{"formula": "one HF molecule on free-standing monolayer h-BN with a divacancy", "xc": "HSE06-D3(BJ) on r²SCAN+rVV10 geometries", "remark": "r2SCAN+rVV10 missed its lab check on the few such cases measured; bonds of the sheet break open; one such state, which may not be the lowest", "energy relative to the free gas (dissociated and chemisorbed) [eV]": -5.75}
{"formula": "free-standing graphene sheet with a six-atom vacancy (one ring), O substituted at its 6 edge sites and one NH3 molecule on top", "xc": "r²SCAN+rVV10", "remark": "r2SCAN+rVV10 missed its lab check on the few such cases measured", "energy relative to the free gas (at the transition state for passing through) [eV]": 0.218, "adsorption energy (in its physisorption well, negative if bound) [eV]": -0.228, "barrier to pass through the sheet from its physisorption well [eV]": 0.45}
{"formula": "one He atom on free-standing monolayer 1H-MoS2 with two neighbouring S vacancies in the upper face", "xc": "RPBE-D3(0) on r²SCAN+rVV10 geometries", "remark": "r2SCAN+rVV10 missed its lab check on the few such cases measured; partly strain, at r2SCAN+rVV10's lattice constant", "energy relative to the free gas (at the transition state for passing through) [eV]": 5.22, "barrier to pass through the sheet from its physisorption well on the upper side [eV]": 5.25}
{"formula": "one H2 molecule on free-standing monolayer 1H-WSe2 with two Se vacancies, one in each face and as close as they can be", "xc": "r²SCAN+rVV10", "remark": "r2SCAN+rVV10 missed its lab check on the few such cases measured; one such state, which may not be the lowest", "energy relative to the free gas (dissociated and chemisorbed) [eV]": -0.45}